{"formula": "Ca2NiRuSi2", "sg": "P-4m2", "xc": "DFT-r2SCAN", "states at the Fermi level per eV per atom of its element (Ca 3d)": 0.55, "states at the Fermi level per eV per atom of its element (Ni 3d)": 0.33, "states at the Fermi level per eV per atom of its element (Ru 4d)": 0.62, "states at the Fermi level per eV per atom of its element (Si 3p)": 0.33}
{"formula": "Ga2HfCl4F2", "sg": "C2/m", "xc": "r2SCAN+rVV10 shifted to the HSE06 gap", "refractive index at long wavelengths": 1.95, "electronic permittivity": 3.80, "refractive index at 589 nm": 2.01, "birefringence at long wavelengths": 0.263, "birefringence at 589 nm": 0.310, "Abbe number": 21}
{"formula": "Zr5RuSb3", "sg": "P63/mcm", "xc": "DFT-r2SCAN", "electrons per atom (filled shells, Sb 5p)": 3.6, "band centre from the Fermi level (filled shells, Sb 5p) [eV]": -3.78}
{"formula": "TlCaInCl6", "sg": "P-31c", "xc": "r2SCAN+rVV10", "distance to the next valence band [eV]": 0.36}
{"formula": "ZnMnSnO4", "sg": "Imma", "case": "119Sn Mössbauer spectrum", "xc": "DFT-r2SCAN", "isomer shift against CaSnO3 or SnO2 (Sn) [mm/s]": 0.30, "quadrupole splitting (Sn) [mm/s]": 0.84, "field gradient Vzz (Sn) [×10²¹ V/m²]": -9.49, "field gradient's asymmetry (Sn)": 0.67}
{"formula": "C16H16ClNO3", "sg": "P21", "xc": "r2SCAN+rVV10", "calculated band gap [eV]": 2.63}
{"formula": "PdCuGa2", "sg": "P4/mmm", "xc": "DFT-r2SCAN", "colour CIELAB (L*)": 86, "colour CIELAB (a*)": 0.00, "colour CIELAB (b*)": 4, "colour CIELAB (C*)": 4}
{"formula": "Cs3NaPu2Cl9", "sg": "P-3m1", "xc": "r2SCAN+U", "states at the Fermi level per eV per atom of its element (Pu 6d)": 0.015, "states at the Fermi level per eV per atom of its element (Pu 5f)": 2.66, "states at the Fermi level per eV per atom of its element (Cl 3p)": 0.022}
{"formula": "Na6IF12", "sg": "R-3", "xc": "DFT-r2SCAN", "mean Bader charge (Na) [e]": 0.90, "mean Bader charge (I) [e]": 3.42, "mean Bader charge (F) [e]": -0.73}
{"formula": "FeSbO2Cl", "sg": "P1", "xc": "r2SCAN+U+rVV10 shifted to the HSE06 gap", "onset of direct absorption at 1 per μm [eV]": 3.38, "calculated onset above band gap [eV]": 0.16, "onset of direct absorption at 10 per μm [eV]": 4.70, "direct absorption at 589 nm [per μm]": 0.00, "efficiency of an ideal solar cell 0.5 μm thick by direct absorption [%]": 1.6}
{"formula": "CsIrO3", "sg": "P63/mmc", "xc": "DFT-r2SCAN", "formation energy [eV/atom]": -1.18}
{"formula": "Bi2CuMnS5", "sg": "Cmc21", "xc": "DFT-r2SCAN", "calculated band gap with spin-orbit coupling [eV]": 0.00}